First-principles data

Si(100)-(2×1) slab fully F-capped at the dimers, one F per dimer atom, etch step (*Si)GeF3 + HF(g) → *SiH + GeF4(g) (HF breaking the last Ge-Si back bond; once the site has reacted with 2 F2; Ge in place of the reacting Si atom), 1.18 nm² supercell; transition-state theory on ωB97M-V//r2SCAN+rVV10 (remark: r2SCAN+rVV10 missed its lab check on barriers); log10 of the gas-surface reaction rate per open site in s⁻¹ at 1 Torr and 25 °C, gas phase as the initial state: -29.7; log10 of the gas-surface reaction rate per open site in s⁻¹ at 1 Torr and 250 °C, gas phase as the initial state: -15.8; log10 of the gas-surface reaction rate per open site in s⁻¹ at 1 Torr and 600 °C, gas phase as the initial state: -8.3; log10 k_ads→TS (s⁻¹) at 25 °C, adsorbed state as reactant: -25.3; log10 k_ads→TS (s⁻¹) at 250 °C, adsorbed state as reactant: -9.0; log10 k_ads→TS (s⁻¹) at 600 °C, adsorbed state as reactant: -0.4